Simulation summary

Formula; Space group; Theory; Volume [Å³ per atom]
tetragonal Bi₂NiO₆; P4₂/mnm; HSE06; 12.4
InSb3Se6; R3m; r2SCAN+rVV10; 26.8
rhombohedral ZnInGaO₄; R3m; r²SCAN; 11.7
cubic GdNbRu₂; Fm3̄m; r²SCAN; 17.5